[TASK] an O vacancy with 2 N in place of 2 O beside it near the interface of monoclinic HfO2(001) on amorphous SiO2, 0.7 Å into the monoclinic HfO2 from interface 1 (remark: one site in one model; a nearby site is lower; a lower state of another sort isn't counted; the same calculation in HSE06 missed its lab check): E(+2/0) − Ev, m-HfO2 = 1.29 eV
[HSE06] 4H-silicon carbide (space group P63mc, hexagonal), magnesium replacing silicon neighboring magnesium replacing silicon, one Si(h) and one Si(k) site, total magnetic moment 2 μB in charge state 0 and 3 μB in charge state -1, metastable configuration for charge -1 (remark: the spin is unsure; may be a broken-symmetry spin state): (0/-) CTL above the VBM = 0.75 eV, (0/-) CTL below the CBM = 2.39 eV
[r²SCAN (VASP)] C (space group Fd-3m), V on C's site at the intrinsic stacking fault on (111), charge +1: net atomic charge of V from Bader analysis, site nearest the fault plane = 1.5 e, minimum V–C separation for the site nearest the fault plane = 1.768 angstrom, off-center displacement of V at the site closest to the fault plane = 0.56 angstrom, Q_Bader(V), far from the fault = 1.5 e, shortest nearest-neighbour distance d(V–C) at a site remote from the fault = 1.758 angstrom, distance of the V atom from its ideal site in the bulk-like region far from the fault = 0.54 angstrom
[PBEsol] Q³ α-cristobalite SiO2(101) surface (4.9 SiOH nm⁻²), band of the Si-O stretch of OH bonded to Si (mixed with the motion of the slab's own bonds; 3 modes per cell) at the reacting site after the step Y-O-H* + HfCl4 → Y-O-HfCl3* + HCl (earlier: YCp3 binds at O-H and loses Cp as CpH, then H2O replaces the grafted group's Cp with OH, releasing CpH (twice)), lateral cell size 1.6 nm² (remark: not checked against measurements; another conformer than in r2SCAN+rVV10; one OH had gained or lost an atom beforehand, which the equation doesn't show; the product may have lower forms): out-of-plane IR intensity per cell = 310 km/mol